Calculated properties

Sc3InAl2N6 in #10, neutral Al-on-Sc antisite (Al(Sc)) (site 1 of 2), cell size N_atoms = 24 by B3LYP => calculated largest spacing between adjacent energy levels near the Fermi level 2.785 eV, calculated E_LUMO − E_HOMO 2.785 eV
Au6AgSn8 in #148 by MS-PBEl => DOS within ~0.4 eV of EF 0.392 states/eV per atom
YCuSi3 in #10, (100) face, 7.9-Å-thick slab by r2SCAN meta-GGA => DOS within ~0.2 eV of EF 0.283 states/eV per atom
BaTiAs2O8 in C2/m, Si substituting for As, 1 in 8 by MACE-MPA-0 (machine-learned potential) => substitution energy E_sub -3.79 eV
MnFe7Pd6Ni2 in #5 by HSE06 hybrid DFT => calculated bandgap energy 0.00 eV
Ca2Ir3NiGe4 in #21, Sn-on-Ge substitution (Sn(Ge)) (site 1 of 3), 1-in-12 replacement by GGA-PBEsol => DOS within ~0.4 eV of EF 0.548 states/eV per atom
HgTlF6 in #2, isolated sheet, thickness of 2 layers by DFT-LDA => work function 9.14 eV
PtZn3 in #221, neutral vacancy on the Pt sublattice (V(Pt)), zinc-rich, 32 atoms/cell by HSE06 hybrid DFT (remark: doubtful: it includes the strain energy of another functional's geometry) => defect formation enthalpy ΔHf 0.08 eV
Co2AgSn4 in R-3m by DFT-LDA => DOS within ~0.2 eV of EF 0.575 states/eV per atom
Ni5Si in #189, Mn-on-Ni substitution (Mn(Ni)) (next to 9 Ni and 3 Si), 1-in-30 replacement by r2SCAN meta-GGA (remark: doubtful) => net spin magnetisation per cell 13.7 Bohr magnetons
HfSn2PtSe8 in Cm, sheet, 1 layer by r²SCAN+rVV10 (remark: doubtful: it includes the strain energy of another functional's geometry) => ΔEf -0.63 eV atom⁻¹
BeCdHgS3 in #156, (11-20) face, 7.8-Å-thick slab by HSE06 hybrid DFT => mean distance to the closest neighbouring atom 2.273 Å, z_max − z_min of the slab's atomic positions 6.628 Å, shortest interatomic distance d_min 2.029 Å
PdCuZnAl in #99, (110) face, 6.4-Å-thick slab by r²SCAN+D3(BJ) => work function 4.69 eV
La3AgO6 in P2/m by HSE06 hybrid DFT => calculated E_LUMO − E_HOMO 2.528 eV
ThNAt in #129, neutral interstitial H (H(i)), cell size N_atoms = 24 by HSE06+D3(BJ) => calculated largest spacing between adjacent energy levels near the Fermi level 1.486 eV, calculated E_LUMO − E_HOMO 1.471 eV, net spin magnetisation per cell 1 Bohr magnetons, maximum atom-resolved spin moment 0.557 Bohr magnetons
TiIr4Al5 in #123 by HSE06 hybrid DFT (remark: doubtful: it includes the strain energy of another functional's geometry) => ΔEf -1.02 eV atom⁻¹
Ni3AuSb8 in #148, (0001) face, 7.3-Å-thick slab by BEEF-vdW => DOS within ~0.2 eV of EF 0.825 states/eV per atom
ErAg2In in #225, (110) face, 9.7-Å-thick slab by r2SCAN meta-GGA => surface energy γ 1.06 J m⁻²
breyite (calcium metasilicate), Bi-on-Si substitution (Bi(Si)) (site 1 of 3), 1-in-6 replacement by HSE06 hybrid DFT => cell parameter a 6.798 Å, lattice parameter b 6.814 Å, lattice parameter c 9.112 Å, average of the 4 shortest interatomic distances from the doping site 2.093 Å, relative change in mean atomic volume 4.879 %
V4Ni3 in #191 by DFT-LDA => calculated bandgap energy 0.00 eV
CaZn2Sb2 in #164 by DFT-LDA (remark: doubtful: it includes the strain energy of another functional's geometry) => ΔEf -0.45 eV atom⁻¹
YPdZnGe2 in #119, neutral Ge-on-Pd antisite (Ge(Pd)), pure-element reservoirs, 25-atom supercell by DFT-LDA (remark: doubtful: it includes the strain energy of another functional's geometry) => defect formation enthalpy ΔHf 2.73 eV
CrAu8Ag2 in P-1, (001) surface, 7.6 Å film by r2SCAN meta-GGA (remark: not the ground state) => net magnetic moment μ 0.39 μB per atom
AgCuZn2 in #166, (11-20) face, 8.2-Å-thick slab by vdW-DF-C09 (remark: doubtful: it includes the strain energy of another functional's geometry) => surface energy γ 1.68 J m⁻²
Mg2CdZnO4 in P3m1, (11-20) surface, 8.3 Å film by GGA-PBEsol => surface energy γ 1.06 J m⁻²
Ta5W3 in #229 by BLYP (remark: doubtful) => ΔE_mix vs. Im-3m W and Im-3m Ta -74.77 meV per atom
SnGeSi7C3 in Cm by MS2 => DOS within ~0.4 eV of EF 0.157 states/eV per atom
Y3PdZn3Ge2 in P-62m by GGA-PBEsol => bulk modulus K 93 GPa
MgYCo3Cu in #160 by r2SCAN meta-GGA => ΔEf -0.14 eV atom⁻¹
Co2Ni in I4/mmm, (110) surface, 3.4 Å film by GGA-PBEsol => net magnetic moment μ 1.45 μB per atom
Ta2WMoC4 in P3m1, (11-20) surface, 5.9 Å film by GGA-PBEsol => DOS within ~0.2 eV of EF 0.662 states/eV per atom
MgRh4Ge6 in #121, (001) face, 9.0-Å-thick slab by GGA-PBEsol => DOS within ~0.2 eV of EF 0.462 states/eV per atom